Crystal & Symmetry & System & Theory & Remark & Result \\
\hline
Ba$_{6}$In$_{2}$O & P2$_{1}$/c & neutral $\mathrm{N_{i}}$, 36-atom cell, from the pure elements & DFT-HSE06 & doubtful: it includes the strain energy of another functional's geometry & formation energy -1.7 eV \\
BaAuZn$_{2}$Ge & I4mm & neutral $\mathrm{V_{Ba}}$, 25-atom cell, from the pure elements & DFT-HSE06 & doubtful: it includes the strain energy of another functional's geometry & formation energy 3.2 eV \\
CdZn4S2Te3 & R3m & (11-20) surface, 6.2 Å film & PBEsol+D3(BJ) & - & ionization potential (IP) 5.5 eV \\
Sr$_{2}$TaTiNi$_{2}$As$_{4}$ & C222 & - & DFT-PBEsol & - & longitudinal wave velocity of the polycrystalline aggregate 4.109 km s⁻¹; shear sound speed (polycrystalline) 2.099 km s⁻¹; Debye temperature (elastic) 258.8 K \\
HfZrS$_{2}$Se$_{2}$ & - & $\mathrm{Bi_{Zr}}$ in a sheet, 25% Bi & DFT-r2SCAN & - & z$_{max}$ − z$_{min}$ of the atomic positions 3.271 Å; ⟨d⟩ from the doped site to its 6 NNs 2.828 Å; per-atom area change ΔA/A$_{0}$ 1.494 % \\
NaCoF3 & Cmcm & (110) surface, 8.5 Å film & DFT-PBEsol & doubtful: the cell isn't fully relaxed & ionization potential (IP) 4.6 eV \\
HfTiGaC & P-3m1 & $\mathrm{Ge_{C}}$ (next to 6 Ti), 1 in 8 & PET-MAD-S 1.6 (machine-learned potential) & - & ΔE$_{sub}$ 3.0 eV \\
ScAuCuGa & F-43m & (110)-oriented surface, 11.2 Å film & DFT (LDA) & - & density of states within about 0.2 eV of the Fermi energy 0.493 states/eV per atom \\
LiAcSbH & P3m1 & neutral $\mathrm{Li_{i}}$, 32-atom cell, from the pure elements & SevenNet-0+D3(BJ) (machine-learned potential) & doubtful & formation energy -0.1 eV \\
Co$_{3}$Cu$_{4}$ & Imm2 & - & r²SCAN+rVV10 & - & density of states within about 0.2 eV of the Fermi energy 0.646 states/eV per atom; spin polarisation of the electronic states near the Fermi level -59.47 %; maximum local spin moment 1.944 μB \\
IrNi5 & Amm2 & (010) surface, 3.8 Å film & DFT-r2SCAN & - & density of states within about 0.2 eV of the Fermi energy 0.971 states/eV per atom; spin polarisation of the electronic states near the Fermi level -63.31 %; maximum local spin moment 1.300 μB \\
MgLa$_{2}$CoC & P4/mmm & $\mathrm{Fe_{Co}}$, 1 in 6 & DFT-r2SCAN & - & ΔE$_{sub}$ 0.4 eV \\